DFT results

HSE06 run on Fe-Co compound Fe4Co in Fmmm, (001) surface, 9.9-Å-thick slab finished: density of states within about 0.2 eV of the Fermi level = 0.450 states/eV per atom, spin polarisation near the Fermi level = -49.79 %, largest spin moment on one atom = 3.116 μB
MACE-MPA-0 (machine-learned potential) run on Mn-Fe-Ni compound MnFe5Ni in R3m finished: energy of formation = 0.07 eV per atom
PBEsol run on monoclinic wolframite-type CuWO4 in P2/c, Zn substituting for W, 1 in 4 (remark: not the ground state; doubtful: the moment doesn't fit the electron count, so bands are partly filled on this k-mesh) finished: density of states within about 0.4 eV of the Fermi level = 0.408 states/eV per atom, spin polarisation near the Fermi level = -10.27 %, net spin moment of the cell = 1.861 μB, largest spin moment on one atom = 0.749 μB
AM05 run on Ca-Mg compound Ca3Mg4 in P6_3/m, neutral Ca-site vacancy (VCa), 28-atom host supercell finished: density of states within about 0.4 eV of the Fermi level = 0.791 states/eV per atom